Calculated properties

* Mg4ZrAg5 (P4/mmm, no. 123): N12-SX density of states N(E) averaged over approximately E_F ± 0.2 eV 0.359 states/eV per atom
* PdZn2 (C2/m, no. 12): SG4 density of states N(E) averaged over approximately E_F ± 0.2 eV 0.339 states/eV per atom
* Ca2Fe2Pb2C (C2/m, no. 12): DFT-PBEsol density of states N(E) averaged over approximately E_F ± 0.2 eV 0.554 states/eV per atom
* Ag2Te2Se (C2/m), -3% biaxial strain in the (001) plane: DFT (LDA) density of states N(E) averaged over approximately E_F ± 0.2 eV 0.502 states/eV per atom